First-principles data

* Br2 Zr1 (P63/mmc), temperature: 300: derived from AMSET without the carriers' screening of phonons (r²SCAN's bands fitted to HSE06's, with spin-orbit coupling), and from the phonons' Boltzmann equation (r²SCAN+D4) n-type zT_max at 600 K with κ_lat extrapolated from 300 K 0.4